Simulation summary

When a Zn atom (bonded to 4 O; 2.01 Å from the defect) at an O vacancy holding one H (charge +1; as H on metal; the missing O was bonded to 1 In, 1 Ga and 1 Zn; nearest metals Ga at 2.0 Å, Zn at 2.0 Å, In at 2.2 Å, In at 3.2 Å and In at 3.3 Å) in amorphous In-Ga-Zn-O (In:Ga:Zn = 4:2:3) is calculated with r2SCAN (remark: not checked against measurements; a learned potential made the glass; includes a lasting rearrangement of the glass; without the cell's charged background, about 0.2 eV higher per unit of positive charge; with the core hole its sign may differ), the initial-state Zn 1s binding-energy shift (relative to its element's mean in the defect-free film) is 0.36 eV and the initial-state Zn 1s binding-energy shift (relative to the same atom without the defect) is 0.40 eV.
When the reaction Ta(CH3)2* + H* → Ta(CH3)* + CH4* on Al-terminated Al3Ta(110) is calculated with r2SCAN+rVV10//rev-vdW-DF2 (remark: this method puts whole depositions too far uphill), the reaction energy (each species adsorbed separately) is 0.06 eV.
When Ir2BaP2 [I4/mmm] (r2SCAN-relaxed structure) is calculated with PBEsol, the product ρλ of resistivity and mean free path (constant mean free path, along a) is 14.6 ×10⁻¹⁶ Ω m², the product ρλ of resistivity and mean free path (constant mean free path, along c) is 14.6 ×10⁻¹⁶ Ω m² and the product ρλ of resistivity and mean free path (constant mean free path, from the conductivity's mean over directions) is 14.6 ×10⁻¹⁶ Ω m².
When an O atom (bonded to 4 In; 2.85 Å from the defect) at an O vacancy holding one H (charge +1; as H on metal; the missing O was bonded to 2 In, 1 Ga and 1 Zn; nearest metals Zn at 2.0 Å, In at 2.1 Å, Ga at 2.3 Å, In at 2.5 Å and Zn at 3.2 Å) in amorphous In-Ga-Zn-O (In:Ga:Zn = 3:1:2) is calculated with HSE06 on r2SCAN geometries (remark: such values missed their lab check; a learned potential made the glass; the sign means little, as η is near 1), the quadrupole coupling C_Q of ¹⁷O is 2.84 MHz.
We ran r2SCAN+rVV10 on a vacuum-separated ZrO2 (211) slab containing 5 cation planes and constructed from the antipolar orthorhombic structure (space group Pbca) (Miller indices referred to a 10.1 × 5.3 × 5.1 Å cell, 4 H2O adsorbed per 91 Å² surface cell on each side) (remark: this method missed its lab check) and found that its surface energy (mean of both faces, relative to the crystal and free H2O at 0 K) is 0.43 J/m² and its energy change from the bare film (per H2O taken up, negative if favorable) is -1.500 eV.
We ran HSE06 on r2SCAN geometries on an O atom (bonded to 3 Zn; 3.44 Å from the defect) at an O vacancy (charge +2; the missing O was bonded to 1 In, 1 Ga and 1 Zn; nearest metals In at 1.8 Å, Zn at 2.1 Å, Ga at 2.5 Å, Zn at 2.8 Å and Zn at 3.1 Å) in amorphous InGaZnO4 with a low mass density of 5.24 g cm⁻³ (remark: such values missed their lab check; a learned potential made the glass; includes a lasting rearrangement of the glass) and found that its quadrupole coupling C_Q of ¹⁷O is 5.18 MHz.
We ran optB88-vdW//r2SCAN+rVV10 on the reaction O-H* + MoCl5 → O-MoCl4* + HCl on amorphous Ta2O5 surface with an OH density of 4.7 nm⁻² (cell footprint 1.27 nm²) (remark: not checked against measurements; one patch of a glass that a learned potential made; other bonds change too; the slab has a lower form) and found that its reaction energy (from the separated reactants to the adsorbed products) is -2.21 eV, its reaction energy (from the separated reactants to the separated products) is -1.93 eV and its desorption energy of the gaseous product is 0.28 eV.
When the gas-phase reaction RuCp(allyl)(CO) → RuCp(CO) + allyl is calculated with a collision-limit estimate on PBE0-D3(BJ) (remark: not checked against measurements), the log10 of an upper bound on the high-pressure rate constant in s⁻¹ (200 °C) is -17.7, the log10 of an upper bound on the high-pressure rate constant in s⁻¹ (300 °C) is -11.0 and the log10 of an upper bound on the high-pressure rate constant in s⁻¹ (400 °C) is -6.3.
When the reaction Hf-O-H* + ZnEt2 → Hf-O-ZnEt* + C2H6 (next cycle's ligand exchange; following O-H* + HfCl4 → O-HfCl3* + HCl and then O-HfCl3* + H2O → O-HfCl2(OH)* + HCl and then O-HfCl2(OH)* + H2O → O-HfCl(OH)2* + HCl and then O-HfCl(OH)2* + H2O → O-Hf(OH)3* + HCl; the grafted Hf is bonded to one O and one OH of the surface) on hydroxylated α-cristobalite SiO2(101) with 4.9 single silanols per nm² (cell cross-section 1.63 nm² parallel to the surface) is calculated with transition-state theory on r2SCAN+rVV10 (remark: this method missed its lab check on barriers), the log10 of the rate constant of crossing the barrier in s⁻¹ (from the adsorbed state, 300 °C) is 7.3 and the log10 of the rate constant of crossing the barrier in s⁻¹ (from the adsorbed state, 400 °C) is 8.2.
We ran DD-PBE0 on HSE06 geometries on interstitial Hf in monoclinic HfO2 [P21/c] (charge +1, spin 1/2, about C1 symmetry, nucleus: O with 5 Hf at 2.15 to 2.47 Å and 1 O at 2.43 Å, 2.47 Å from the atom with the most spin) and found that its isotropic ¹⁷O hyperfine coupling a is -14.5 MHz, its axial ¹⁷O hyperfine coupling b (A∥ = a + 2b) is -1.24 MHz, its quadrupole coupling eQVzz/h of ¹⁷O is -2.27 MHz and its net spin on the atom (in its Voronoi cell) is 0.013 electrons.
When the removal of one surface atom as RuF(g) on Ru(0001) slab, initially bare, with F surface coverage of 7.9 atoms per square nanometre (simulation cell with a 0.76 nm² cross-section parallel to the surface) is calculated with r2SCAN+rVV10 (remark: not checked against measurements; an upper bound), the removal energy (at the easiest site found, with any ligands taken from the surface) is 6.99 eV.
We ran CCSD(T)//ωB97X-D3(BJ) on the gas-phase dissociative ionization e⁻ + OsI4 → OsI3⁺ + I + 2 e⁻ (remark: not checked against measurements) and found that its thermochemical threshold energy at 0 K is 9.97 eV.